{"formula": "CuAuAl₂S₄", "sg": "I4̄", "xc": "r²SCAN", "volume [A^3/atom]": 19.6}
{"formula": "In3Al3GaSbAs6", "sg": "Cm", "xc": "GGA-PBEsol", "volume [A^3/atom]": 25.7}